| Crystal | Space group | Case | Functional | Remark | Result |
|---|---|---|---|---|---|
| adsorbate-free Mo(110) | - | C atom (in CO; bonded to O, and to 3 Mo of the surface) of the adsorbed product of the step CCTBA → CO* + C11H10Co2O5* (CCTBA dissociates at its Co-C bond), coverage 0.89 per nm² | r²SCAN on r²SCAN+rVV10 geometries | the product may have lower forms | ground-state q_Bader(C) 0.11 e; C Bader charge (core-hole state, incl. hole charge) -0.49 e; number of electrons gained by the adsorbate on core-hole formation from Bader analysis, which overestimates the charge transfer 1.12 |
| outward diffusion of S at the stepped Ir(211) surface | - | 1.4 S atoms/nm², from its most stable site up to 2.15 Å deep to that on the surface | BEEF-vdW on rescaled rev-vdW-DF2 geometries | not checked against measurements; a host atom moved far off its site; the saddle leads to a state with a displaced host atom | overall barrier height excluding zero-point energy 0.12 eV |
| gas-phase protolysis NbH3Cp2 + HI → NbH3CpI + CpH | - | - | ωB97X-D3(BJ) | - | length of the reacting Nb–C bond in the first reactant 2.37 angstrom; Mayer bond order in reactant 1 of the Nb–C bond involved in the reaction 2.02; Nb Hirshfeld charge (first reactant) 0.41 e; reacting H-I bond distance in reactant 2 1.61 angstrom; MBO(H–I) for the reacting bond in the second reactant 0.99 |
| alpha-Al2O3 | R-3c | Zn on Al's site next to a vacancy of Al, charge -2, spin 1, about C1 symmetry, nucleus: O with 3 Al at 1.87 to 1.93 Å, with the most spin | r²SCAN on HSE06 geometries | - | CQ(¹⁷O) -11.1 MHz; atomic spin population (Voronoi partitioning) 0.690 electrons |
| amorphous InGaZnO₄ surface with 6.9 OH groups per nm² | - | band of the symmetric W-F stretch of F bonded to W (one mode per cell) at the reacting site after the step O-WF5* + H2O → O-WF4(OH)* + HF (earlier: WF6 binds at O-H and loses F as HF), 1.2 nm² cell | rev-vdW-DF2 | not checked against measurements; one small patch, and a learned potential made the glass; the product may have lower forms | IIR per cell (E ⊥ surface) 38 km/mol |
| (2×1) Si₀.₅Ge₀.₅(100) with one chlorine atom chemisorbed on each atom of the surface dimers | - | etch step (*Ge)2GeCl2 → the surface without it + GeCl2(g) (GeCl2 leaving; once the site has reacted with 1 HCl), at the Ge that starts bonded to Cl at 2.17, Cl at 2.18, Ge at 2.45 and Ge at 2.46 Å, whose 2.45 Å bond breaks, whose 2.46 Å bond breaks, 1.22 nm² cell | rev-vdW-DF2//r²SCAN+rVV10 | r2SCAN+rVV10 missed its lab check on desorption; includes the strain of a crowded layer; one random arrangement of the alloy | energy change on reaction to the separated products 1.24 eV; E_des of the gaseous product 0.52 eV |
| non-crystalline TeO₂ | - | reaction Te-O + H2O → Te-OH + H-O of one molecule with one Te-O bond, at one 2.02 Å bond picked as typical, with the attacked Te bonded to 4 O, and the leaving O to 2 Te at an angle of 119° to the bond | transition-state theory on r²SCAN+rVV10 | not checked against measurements; a learned potential made the glass; the attacked bond doesn't fully break; no tunnelling or back reaction | common logarithm of the preexponential factor A in s⁻¹ (T = 25 °C, zero-point contribution included) 14.7; intrinsic rate constant at 400 °C with the molecule in place at the bond (log10 of the value in s⁻¹) 7.6; reaction rate per bond at 400 °C in equilibrium with a gas reservoir at 1 bar (log10 of the value in s⁻¹) -1.5; common logarithm of the preexponential factor A in s⁻¹ (T = 400 °C, zero-point contribution included) 13.9; intrinsic rate constant at 900 °C with the molecule in place at the bond (log10 of the value in s⁻¹) 10.0; reaction rate per bond at 900 °C in equilibrium with a gas reservoir at 1 bar (log10 of the value in s⁻¹) 1.2 |
| SiH₃N(CH₃)₂(ads) → N(CH₃)₂(ads) + SiH₃(ads) on Si-terminated WSi₂(112) (tetragonal phase) precovered with 18.5×10¹⁴ W atoms/cm² | - | 1.24 nm² cell | harmonic transition-state theory on RPBE//rev-vdW-DF2 | a pose with a barely broken bond is lower; an adsorbed state may be short-lived; it may split as it lands; the barrier may be too high, as the path starts above the reactants' lowest state; the layer is metastable; may be too fast, as any rise to the separated fragments isn't counted; further bonds break past the saddle | log10 kf(200 °C) in s⁻¹ 2.4; log10 kf(300 °C) in s⁻¹ 4.2; log10 kf(400 °C) in s⁻¹ 5.5 |
| Hf,C-codoped wurtzite AlN with 2.08% of the cation sites occupied by Hf and 2.08% of the anion sites by C | - | stress-free, one quasi-random Al47HfCN47 cell, lowest unconstrained path found for polarization reversal in 48 formula units | PBEsol | not checked against measurements | polarisation switching barrier 83.6 meV per formula unit |
| Ru(0001) surface with a (2×2) overlayer of O in hcp hollows at 0.25 ML coverage | - | band of the C-C stretch of CH bonded to two C and Pt (mixed with the bend of CH bonded to two C and Pt; the 3rd highest in wavenumber of 4 such; one mode per cell) at the reacting site after the step Pt(MeCp)Me3 → C9H15Pt* + H* (Pt(MeCp)Me3 dissociates at a C-H bond of the ring's methyl), 1.0 nm² cell | rev-vdW-DF2 | such values missed their lab check in r2SCAN+rVV10; the product may have lower forms | harmonic vibrational wavenumber ν̃ 1277 cm⁻¹ |
| hydroxylated α-cristobalite SiO₂(101) (4.9 OH/nm², single silanols) | - | etch step (*NH)SiF2(CH3) + HCl(g) → *NH2 + SiClF2(CH3)(g) (HCl breaking the last Si-N back bond), 1.63 nm² cell | HSE06-D3(BJ)//r²SCAN+rVV10 with a ωB97M-V cluster correction | r2SCAN+rVV10 missed its lab check on barriers; a higher saddle may lie on the way; the saddle covers only a later part of the step | reaction barrier measured from the adsorbed initial state 0.43 eV; ΔE‡ measured from the separated reactants 0.14 eV; overall activation barrier including desorption (largest uphill energy difference from any state to a later one) 0.51 eV |
| amorphous phase of In-Ga-Zn-O with 3:2:1 cation stoichiometry | - | In atom (bonded to 5 O and 1 H; to 5 O without the defect; 2.24 Å from the defect) at an O vacancy holding one H (charge +1; as H on metal; the missing O was bonded to 2 In, 1 Ga and 1 Zn; nearest metals Ga at 1.8 Å, Zn at 2.1 Å, In at 2.2 Å, In at 2.5 Å and In at 3.4 Å) | LAK on r²SCAN geometries | such values missed their lab check, which had only other elements; a learned potential made the glass | ¹¹⁵In quadrupolar coupling constant C_Q -232 MHz |